Calculations on P(Ge) (site 4 of 4) in Si5CGe4 in P1, No. 1 (substituted fraction x = 1/12) with PBEsol (remark: doubtful: this method may have relaxed the cell to another structure than the given one) yield a density of states within about 0.4 eV of the Fermi level of 0.107 states/eV per atom.
Calculations on Re substituting for Nb in A15 Nb3Ge in Pm-3n (1 in 24) with r²SCAN yield a density of states within about 0.4 eV of the Fermi level of 0.952 states/eV per atom.
With HSE06, we obtain for Nb2Mn3Al in P63/mmc, No. 194 a density of states within about 0.4 eV of the Fermi level of 0.575 states/eV per atom, a spin polarisation near the Fermi level of 5.96 % and a largest spin moment on one atom of 3.905 μB.
With PBEsol, we obtain for a neutral O interstitial in Ta4Al2CN in P-3m1 (32-atom cell) a density of states within about 0.4 eV of the Fermi level of 0.319 states/eV per atom.
Calculations on TaW7 in Pm-3, No. 200 with revTPSS yield a density of states within about 0.4 eV of the Fermi level of 0.547 states/eV per atom.
Calculations on Hf3Rh3Ni2B in P-62m, No. 189 with PBEsol yield a density of states within about 0.4 eV of the Fermi level of 0.454 states/eV per atom.
Calculations on Zr(Hf) in Hf2V3Fe in R-3m, No. 166 (substituted fraction x = 1/8) with optB88-vdW yield a density of states within about 0.4 eV of the Fermi level of 1.045 states/eV per atom.
Calculations on neutral V(N) (next to 4 Ga) in Ga4AlN2As3 in R3m, No. 160 (30 atoms/cell) with vdW-DF2 yield a density of states within about 0.4 eV of the Fermi level of 0.195 states/eV per atom.